transition-state theory on rev-vdW-DF2//r²SCAN+rVV10 gives bis(ethylbenzene)molybdenum adsorbed on a full inhibitor layer of pyridine (bound by pyridine → C5H4N* + ½ H2; 4.7 per nm²), less one molecule per cell, on clean W(110) (1.48 nm² cell, gas at 10 Pa) (remark: not checked against measurements; a structure isn't fully relaxed; with estimated vibrations) a log10 of the fractional coverage of physisorbed or chemisorbed intact molecules in equilibrium with the gas at 250 °C, not counting reactions of -4.3.
LAK + Boltzmann transport with a constant mean free path predicts that In3Zr (I4/mmm) (r2SCAN structure) (remark: the same calculation in r2SCAN missed its lab check; so anisotropic that a polycrystal's value can lie far from the mean) has a weak-field ordinary Hall coefficient at 295 K with the magnetic field along the a axis of 0.320 ×10⁻¹⁰ m³/C, an initial slope dρ_H/dB of the ordinary Hall resistivity at 295 K for B ∥ c (negative if electron-like) of -0.335 ×10⁻¹⁰ m³/C and a directional mean of the ordinary Hall coefficient for ω_cτ ≪ 1 at 295 K (R_H < 0 for electrons) of 0.102 ×10⁻¹⁰ m³/C.
r²SCAN+rVV10 predicts that triethylaluminium adsorbed on a full inhibitor layer of (dimethylamino)trimethylsilane (bound by SiMe3(NMe2) → SiC5H14N* + ½ H2; 1.9 per nm²) on clean Ru(0001) (1.57 nm² cell) (remark: the inhibitors move aside, over an unknown barrier) has a d_min(Al_molecule–N_inhibitor) of 2.10 Å, a height of the precursor Al atom above the topmost heavy atom of the undisturbed layer of 1.3 Å and a sum of the Bader net atomic charges over the adsorbed molecule of 0.00 e.
ωB97X-D3(BJ) predicts that the gas-phase reaction Al(CH3)3 + H2O2 → Al(CH3)2(OOH) + CH4 has a newly formed Al–O bond distance in product 1 of 1.80 Å, a Mayer's bond order for the new aluminum-oxygen bond in the first-listed product of 1.28, a charge on Al in the first product from Hirshfeld population analysis of 0.55 e, a r(H–C) for the bond formed in the second product of 1.10 Å and a Mayer bond order between the newly bonded H and C atoms in the second product of 1.00.
ωB97M-V//ωB97X-D3(BJ) gives the gas-phase dissociative ionization e⁻ + MoEt → Mo⁺ + C2H5 + 2 e⁻ (remark: not checked against measurements) a thermochemical threshold at 0 K of 8.74 eV.
HSE06 predicts that an O vacancy (charge +1; the missing O was bonded to 1 Ga and 2 Zn; nearest metals Ga at 1.8 Å, Zn at 1.9 Å, Zn at 2.6 Å, Zn at 2.8 Å and Zn at 2.9 Å) in a-Ga-Zn-O (cation ratio Ga:Zn = 1:5) (remark: not checked against measurements; a learned potential made the glass) has a relative energy E_rel (zero at the mean of the two neighboring charge states, positive for a never-stable form) of 0.24 eV.
PBE0-D3(BJ)/SMD//B3LYP-D4 predicts that aqueous hydrolysis of the silicon–nitrogen bond by H2O in silicon nitride modeled as the Si(NHSiH3)2F-NHSiH3 cluster (3 further explicit waters, in pure water, associative path) (remark: this method missed its lab check) has a complexation free energy at 25 °C (reactant complex minus separated reactants) of 20.1 kJ mol⁻¹, a ΔG‡(TS1) vs. separated reactants (Si–O formation, 25 °C) of 45.1 kJ mol⁻¹, a relative Gibbs energy of intermediate 1 (adduct, 25 °C, separated reactants = 0) of 36.5 kJ mol⁻¹, a free energy of the second transition state (3 hydrogen transfers) with respect to the isolated reactants at 25 °C of 64.3 kJ mol⁻¹, a free energy of intermediate 2 (an adduct) with respect to the isolated reactants at 25 °C of 15.1 kJ mol⁻¹ and a ΔG(TS3, Si–N cleavage) vs. separated reactants at 25 °C of 17.9 kJ mol⁻¹.
RPBE//rev-vdW-DF2 gives the (001) face of Al2Cu (I4/mcm) (outer planes as cut: Al4/Cu2/Al4/Cu2 at depths of 0.0/1.2/2.4/3.7 Å, axes: 6.0 × 6.0 × 4.9 Å) (remark: not checked against measurements) a specific surface energy (at mid-range chemical potentials) of 0.86 J m⁻².
r²SCAN predicts that Br on O's site at the inversion domain boundary of the type IDB* on (10-10) in ZnO (P63mc) (charge +1) (remark: not checked against measurements) has a ΔE_seg (site adjacent to the fault plane, nearest position, negative = segregation favored) of -0.069 eV.
B2GP-PLYP-D3(BJ)//ωB97X-D3(BJ) predicts that the gas-phase dissociative electron attachment e⁻ + CO(OH)2 → C(OH)2 + O⁻ (parent molecule: carbonic acid) (remark: not checked against measurements) has a thermochemical threshold at 0 K of 5.32 eV.
HSE06 on r²SCAN geometries predicts that an In atom (neighbours O at 2.06, 2.09, 2.14, 2.19, 2.34 and 2.45 Å; nearest metal Ga at 3.17 Å; 5.13 Å from the defect) at an O vacancy (charge +1; the missing O was bonded to 3 Ga; nearest metals Ga at 1.7 Å, Ga at 1.9 Å, Ga at 2.2 Å, Ga at 3.4 Å and Ga at 3.5 Å) in amorphous In-Ga oxide (In:Ga = 1:5) (remark: not checked against measurements; a learned potential made the glass; this method's Ga and In couplings were 30 to 70% too small in two measured radicals; the isotropic part lacks core polarization; this form is never the stable one in HSE06) has a ¹¹⁵In hyperfine tensor average (A_xx + A_yy + A_zz)/3 of 69.9 MHz, a smallest-magnitude principal value of the ¹¹⁵In hyperfine tensor of 68.4 MHz, a ¹¹⁵In HFCC (intermediate-magnitude principal component) of 68.5 MHz and a principal value of A(¹¹⁵In) with the largest magnitude of 72.9 MHz.
RPBE//rev-vdW-DF2 gives the reaction CH2NH2* → CH2NH* + H* on Si-terminated MnP-type RhSi(011) (axes b < a < c) an intrinsic activation energy of the surface step, from the adsorbed reactant of 0.93 eV.
HSE06 predicts that a phosphorus-for-oxygen substitution in ZnGaInO4 (P2/m) (Ga and Zn ordered in rows, charge 0, spin 1/2, on the O site with 2 Ga and 2 Zn at a mean 2.03 Å, about Cs symmetry, nucleus: O with 1 Ga at 1.90 Å and 3 In at 2.18 to 2.24 Å, 3.09 Å from the atom with the most spin, mean of 2 alike) (remark: this charge is never the stable one) has a ¹⁷O Fermi contact term of -12.2 MHz, an electron–nuclear dipolar coupling constant T for ¹⁷O (A∥ = A_iso + 2T) of -3.57 MHz, a ¹⁷O nuclear quadrupole coupling e²Qq/h of -1.67 MHz, a η_EFG of 0.35, an integrated spin magnetization in the atom's Voronoi volume of 0.023 electrons and a l = 0 projected spin population in the atom's PAW sphere of 0.002 electrons.
r²SCAN+rVV10 gives the reaction Si2H6(g) → SiH3* + SiH3* (dissociative adsorption) at the two atoms of one dimer (bare Si and bare Si) on otherwise hydrogen-covered Si0.75Ge0.25(001)-(2×1) surface, epitaxially strained to the Si lattice parameter (−1.0%) (2.36 nm² cell) (remark: one random arrangement of the alloy) a Si-Si distance at the transition state (a bond that the reaction forms, shorter of two) of 2.56 Å, a Si-Si distance at the transition state (a bond that the reaction forms, longer of two) of 2.92 Å, a transition-state interatomic distance of the Si–Si bond broken in the reaction of 2.43 Å and a lower bound on the imaginary vibrational wavenumber of the transition state of 213 cm-1.
GGA-PBEsol gives the A step (close-packed, with a square microfacet) on the (111) surface of CoSi2 (fluorite structure, unreconstructed, terrace ending in a whole Si-Co-Si layer, one layer high, from the vicinal (112) surface with terraces 8.7 Å wide, lowest-energy edge termination in PBEsol at midway chemical potentials, whose least coordinated atom is Si with 5 neighbours, with 1 more Si atom per period than the crystal and its terraces would have) (remark: such dipoles came out smaller than the few measured ones) a dipole moment per step-edge period μ_step (positive for a work function decrease) of 0.287 D.
r²SCAN predicts that Mg-doped polar orthorhombic ZrO2 (Pca2₁) with Mg on 6.25% of cation sites and charge-compensating vacancies on 3.12% of O sites (stress-free, one quasi-random Zr30Mg2O62 cell, single domain, axis 1 the long one and 3 along the polarization as counted from fluorite) (remark: not checked against measurements) has an elastic stiffness coefficient c11 (Voigt notation) of 310 GPa, an elastic stiffness coefficient c22 (Voigt notation) of 372 GPa, an elastic stiffness coefficient c33 (Voigt notation) of 378 GPa, an elastic stiffness coefficient c23 (Voigt notation) of 127 GPa, an elastic stiffness coefficient c13 (Voigt notation) of 91 GPa and an elastic stiffness coefficient c12 (Voigt notation) of 124 GPa.
scalar-relativistic CCSD(T) predicts that an isolated pair of neutral Ti and Os atoms (lowest electronic state found, relative to the separate atoms) (remark: not checked against measurements) has an interaction energy at a separation of 0.4 Å of 4279.7 eV, an interaction energy at a separation of 0.45 Å of 2993.3 eV, an interaction energy at a separation of 0.5 Å of 2149.4 eV, an interaction energy at a separation of 0.6 Å of 1177.8 eV, an interaction energy at a separation of 0.7 Å of 664.0 eV and an interaction energy at a separation of 0.8 Å of 376.0 eV.
r²SCAN gives an O atom (bonded to 1 In and 2 Ga; 3.68 Å from the defect) at interstitial H (charge +1; as a hydroxyl; nearest metals Ga at 2.5 Å, Ga at 2.6 Å, Ga at 2.6 Å, In at 2.8 Å and In at 2.9 Å) in a-In-Ga-O (cation ratio In:Ga = 2:1) (remark: not checked against measurements; a learned potential made the glass; without the cell's charged background, about 0.2 eV higher per unit of positive charge; with the core hole its sign may differ) an initial-state O 1s binding energy relative to the average for oxygen in the defect-free film of -0.46 eV and a defect-induced initial-state shift in the O 1s binding energy of the same atom of 0.11 eV.
r²SCAN gives the 23 non-hydroxyl O atoms (those within 4 Å of the defect) at an O vacancy holding two H (charge +2; as one H on metal and a hydroxyl; the missing O was bonded to 1 Ga and 3 Zn; nearest metals Zn at 1.8 Å, Zn at 1.9 Å, Zn at 2.1 Å, Ga at 2.4 Å and In at 3.4 Å) in amorphous oxide with a metal composition of In:Ga:Zn = 1:2:1 (remark: not checked against measurements; a learned potential made the glass; without the cell's charged background, about 0.2 eV higher per unit of positive charge) a mean O 1s binding energy shift in the initial-state approximation, relative to the same atoms without the defect of 0.36 eV.
ωB97M-V/SMD//B3LYP-D4 predicts that Si-O bond breaking by NH2O⁻(aq) in SiO2 modeled as a SiF3-OSi(OH)3 cluster (3 further explicit waters, etchant at 1 mol/L, associative path) (remark: this method missed its lab check) has an effective activation Gibbs energy at 25 °C (maximum rise above the lowest preceding minimum, reactants and off-path minima included) of 54.0 kJ mol⁻¹ and a log10 of the pseudo-first-order Eyring rate constant per bond in s⁻¹ at 25 °C and 1 mol/L etchant of 3.3.
ωB97M-V/SMD//B3LYP-D4 predicts that the wet-etch step in which HF in water breaks the Si-Ge bond of the SiGe cluster model SiH(GeH3)(OH)-GeH3 (3 further explicit waters, etchant at 1 mol/L, associative path) (remark: this method missed its lab check; the change with temperature is unreliable; ωB97M-V's barriers for Ge and SiGe are far above those from measured etch rates) has a free energy of activation ΔG_act (80 °C, max. rise from reactants or any prior minimum) of 74.7 kJ mol⁻¹ and a log10 of the pseudo-first-order Eyring rate constant per bond in s⁻¹ at 80 °C and 1 mol/L etchant of 1.8.
RPBE//rev-vdW-DF2 predicts that NO on the Ni/Si-terminated NiSi(010) surface (b < a < c setting) (remark: the same calculation in rev-vdW-DF2 missed its lab check) has an energy of adsorption (negative = exothermic) of -1.82 eV and a ΔE_form with NH3, H2O and H2 gases as the energy reference of 2.28 eV.
r²SCAN gives an H atom (of a hydroxyl; nearest O at 0.970 and 2.25 Å; its O has Zn at 1.98 Å (which has 4 O), In at 2.13 Å (5 O)) at an O vacancy holding two H (charge +2; as one H on metal and a hydroxyl; the missing O was bonded to 1 Ga and 3 Zn; nearest metals Ga at 1.8 Å, Zn at 2.1 Å, Zn at 2.3 Å, Zn at 2.8 Å and Zn at 3.3 Å) in amorphous oxide with a metal composition of In:Ga:Zn = 1:3:6 (remark: such values missed their lab check, which had only other elements; a learned potential made the glass; the structure isn't a minimum in HSE06) a ²H quadrupolar coupling constant (C_Q) of 0.286 MHz and a quadrupolar asymmetry of 0.09.
GGA-PBEsol gives the Σ3 (111)[1-10] symmetric tilt grain boundary in fcc Cu (pulled along its normal at 0 K with the lateral lattice held, 12-site bicrystal 2.5 Å across at its narrowest with boundaries 12 Å apart, 450 eV cutoff, strain counted from the clean bicrystal's length, tension positive) a normal component of stress at 18% extension of 25.4 GPa and a normal component of stress at 19.5% extension of 26.0 GPa.